{"compound": "MnSn", "space_group": "P6/mmm", "method": "r²SCAN", "lowest zone-centre optic mode frequency (negative when imaginary) [1/cm]": 92.92}
{"compound": "CrTi4", "space_group": "No. 87", "system": "(001) biaxial strain, ε = -1.5%", "method": "r²SCAN", "lowest zone-centre optic mode frequency (negative when imaginary) [1/cm]": 37.11}
{"compound": "CoTi2", "space_group": "No. 139", "system": "at p = 2 GPa", "method": "r²SCAN", "lowest zone-centre optic mode frequency (negative when imaginary) [1/cm]": 215.1}
{"compound": "mercury(II) cyanamide", "space_group": "No. 14", "method": "rVV10", "lowest zone-centre optic mode frequency (negative when imaginary) [1/cm]": 31.62}
{"compound": "AuPdBa2P2", "space_group": "No. 187", "system": "at p = 6 GPa", "method": "r²SCAN", "lowest zone-centre optic mode frequency (negative when imaginary) [1/cm]": 71.99}
{"compound": "MgAg2GeSeTe3", "space_group": "No. 8", "method": "GGA-PBEsol", "lowest zone-centre optic mode frequency (negative when imaginary) [1/cm]": 28.25}
{"compound": "Cs3OI", "space_group": "No. 221", "method": "r²SCAN", "lowest zone-centre optic mode frequency (negative when imaginary) [1/cm]": -59.78}
{"compound": "Ru2C", "space_group": "No. 58", "method": "MACE-MPA-0 (machine-learned potential)", "remark": "doubtful: it relaxed to a cell whose proportions differ from the given one's by over 8%", "lowest zone-centre optic mode frequency (negative when imaginary) [1/cm]": 78.68}